DFT results

Q: What does DFT-PBEsol give for the band of the Si-O stretch of OH bonded to Si (mixed with the motion of the slab's own bonds; one mode per cell) at the reacting site before the step O-H* + O-Hf(OMe)3* → (O)2Hf(OMe)2* + MeOH (earlier: Hf(OMe)4 monomer binds at O-H and loses OMe as MeOH) on a-SiO₂ terminated by OH at an areal density of 4.1 nm⁻² (1.5 nm² surface cell) (remark: one small patch, and a learned potential made the glass)?
A: The mean length of the stretching bonds is 1.623 Å.

Q: What does DFT-r2SCAN give for an O atom (bonded to 4 In; 3.86 Å from the defect) at interstitial H (charge -1; as a hydroxyl; nearest metals In at 2.6 Å, In at 2.7 Å, In at 2.7 Å, In at 2.9 Å and In at 2.9 Å) in amorphous In2O3 (remark: such values missed their lab check; a learned potential made the glass; metals trap two of the electrons, and in HSE06 such forms are almost never as stable as charge +1; includes a lasting rearrangement of the glass)?
A: The quadrupole coupling C_Q of ¹⁷O is 1.42 MHz and the field-gradient asymmetry η is 0.78.

Task: estimate the RPBE result for an O vacancy near the interface of amorphous SiO2 on β-Ga2O3(-201) (5.1 Å into the amorphous SiO2 from interface 1, total charge 0, reaction: Si-Si + HF → Si-F + H-Si) (remark: one path at one site in one model; an end point may not be fully relaxed; not checked against measurements).
Answer: energy of the initial state relative to the neutral site alone and HF in the gas 0.68 eV, energy of the transition state relative to the neutral site alone and HF in the gas 1.75 eV and energy of the final state relative to the neutral site alone and HF in the gas -0.82 eV

Task: estimate the r2SCAN with half a core hole result for an O atom (of a hydroxyl; neighbours Zn at 2.05 Å (which has 5 O), In at 2.20 Å (6 O); H at 0.969 Å; 0.97 Å from the defect) at interstitial H (charge +1; as a hydroxyl; nearest metals Zn at 2.4 Å, In at 2.6 Å, In at 2.8 Å, In at 2.8 Å and In at 3.4 Å) in amorphous In-Zn oxide (In:Zn = 2:1) (1 eV broadening, energy scale calibrated to ZnO's measured peak) (remark: not checked against measurements; a learned potential made the glass; includes a lasting rearrangement of the glass).
Answer: peak cross-section of the O K-edge absorption (1st of 3 peaks) 0.90 Mb, peak cross-section of the O K-edge absorption (2nd of 3 peaks) 0.95 Mb and peak cross-section of the O K-edge absorption (3rd of 3 peaks) 1.16 Mb

Q: What does r2SCAN molecular dynamics give for the recoil ejection of ZnBr from the surface of rearranged form of amorphous InGaZnO4 with OH, then modified (OH replaced by Br: 6.9 per nm²) (kick along the outward normal to the group ZnBr as a whole with ligands that it shared with its neighbours, which has 2 Zn-O, 1 Zn-Br, 1 Br-In and 1 Br-Zn bonds to the surface and whose Zn lies 1.66 Å below the highest atom, 1.16 nm² cell at 0 K, one trajectory after a recoil of 4.775 eV) (remark: may be off, as the trajectory didn't conserve energy well; a learned potential made the glass)?
A: The gain in potential energy (at 584.03 fs) is 3.18 eV and the gain in potential energy (at 638.02 fs) is 3.00 eV.

Q: What does harmonic transition-state theory on rev-vdW-DF2 give for the loss of one H atom from adsorbed CH₂C(C)CH₂ to the Al/Ru-terminated RuAl(110) surface, leaving CH₂C(C)CH* and H* (remark: this method missed its lab check on barriers)?
A: The log10 of the forward rate constant in s⁻¹ (200 °C) is 7.3, the log10 of the forward rate constant in s⁻¹ (300 °C) is 8.3, the log10 of the forward rate constant in s⁻¹ (400 °C) is 9.0 and the log10 of the backward rate constant in s⁻¹ (300 °C, per site at unit coverages) is 7.1.

Task: estimate the ωB97X-D3(BJ) result for the gas-phase protolysis MoH2Cp2 + (CH3)2NNH2 → MoH(CH3N(CH3)NH)Cp2 + H2.
Answer: activation entropy at 298 K and 1 bar (from separated reactants, singlet path) -181.2 J/(mol K) and zero-point contribution to the activation enthalpy (from separated reactants, singlet path) -7.1 kJ/mol

Q: What does DFT-HSE06 give for an Al_{Ti} center in tetragonal SrTiO₃ (spin magnetic moments of 2 and 1 μB in charge states +1 and 0, respectively) (remark: one charge is never the lowest (negative U); depends on the cell's size; may include a distortion of the host itself; from an extrapolated curve; such values missed their lab check)?
A: The relaxation energy (charge +1, from the geometry of charge 0) is 1.04 eV and the Huang Rhys factor (charge +1, from the geometry of charge 0) is 30.